Simulation summary

formula, symmetry, system, theory, remark, work function Φ [eV]
YB2C, #55, "(100) surface plane, 13.4 Å film", DFT (LDA), -, 3.3
TiCoGe, -, "slab cut parallel to the (10-10) plane, about 10 Å thick (on the ordered crystal's own axes), with Ni for the outermost Co", DFT-HSE06, -, 5.0
AgCrTe2, #166, "(10-10) surface plane, 4.5 Å film", DFT-r2SCAN, -, 4.9
Cr4SnS8, #216, "(110) surface plane, 10.6 Å film", DFT (LDA), -, 5.1
Ti2TaCo3, #123, "(101) surface plane, 8.2 Å film", DFT-PBEsol, -, 3.9
CaAl4, I4/mmm, "(100) surface, 8.6 Å film", PBEsol+D4, -, 4.0
Ca2MgPd2, #71, "(100) surface plane, 6.5 Å film", mBEEF, -, 3.5
SrSn4, Cmcm, "(110) surface, 13.7 Å film", r²SCAN+SOC, -, 3.4
Ti3Zn2Ga, #123, "(110) surface plane, 7.9 Å film", DFT-PBEsol, -, 4.1
Y3Cu4Si2, C2/m, "(001) surface, 7.7 Å film", DFT-PBEsol, -, 3.7
Sc3Zr, #123, "(110) surface plane, 6.8 Å film", DFT-PBEsol, -, 3.2
NbVMo2, Fm-3m, "(110) surface, 6.6 Å film", DFT-PBEsol, -, 4.7
ZrTiAs, #139, "(100) surface plane, 7.5 Å film", DFT-r2SCAN, -, 3.7
MgScZr2, #99, "(110) surface plane, 4.5 Å film", rev-vdW-DF2, -, 3.7
HfZrCTe, P-3m1, "(11-20) surface, 5.2 Å film", rev-vdW-DF2, -, 4.2
PdFeOTe, #129, "(101) surface plane, 3.5 Å film", BEEF-vdW, "doubtful: the cells may differ in a second way, such as a distortion that only some of them made, so their differences needn't come from the stated change", 5.0
Nb8Ge, #69, "(010) surface plane, 9.7 Å film", r²SCAN+rVV10, -, 4.1
Co2Al3, #139, "(001) surface plane, 14.1 Å film", DFT-r2SCAN, -, 3.5
ZrCoGe, #129, "(100) surface plane, 9.5 Å film", DFT (LDA), -, 4.0
VTc, Pm-3m, "(110) surface, 8.5 Å film", v2-sregTM, -, 4.8
TaIrCo, #194, "(10-10) surface plane, 11.0 Å film", DFT-PBEsol, -, 3.9
InAu2Sb, #59, "(100) surface plane, 6.5 Å film", DFT-r2SCAN, -, 4.6
Zr2TaC2N, #156, "(11-20) surface plane, 8.1 Å film", r²SCAN+SOC, -, 3.1
Ti2Nb2In, C2/m, "(010) surface, 11.1 Å film", DFT-PBEsol, -, 4.2
CoMoP2, #194, "(10-10) surface plane, 14.2 Å film", DFT-HSE06, -, 5.1
MoPt3Cu2, #123, "(101) surface plane, 10.7 Å film", r²SCAN-L, -, 5.0
Zr3IrNi2Zn3, #189, "(10-10) surface plane, 6.1 Å film", DFT-PBEsol, -, 3.8
PdNi3In6, P3m1, "(11-20) surface, 4.4 Å film", DFT-PBEsol, -, 4.4
Sc3RhIn3Sn2, #189, "(10-10) surface plane, 19.0 Å film", DFT-r2SCAN, -, 3.9
Au2In, Cmc21, "(100) surface, 4.4 Å film", DFT-r2SCAN, "doubtful: the cells may differ in a second way, such as a distortion that only some of them made, so their differences needn't come from the stated change", 4.4
Sc2ZrIn, #119, "(100) surface plane, 4.3 Å film", DFT-r2SCAN, -, 3.1
Ca5Ag4Zn, #123, "(101) surface plane, 10.7 Å film", DFT-HSE06, -, 3.2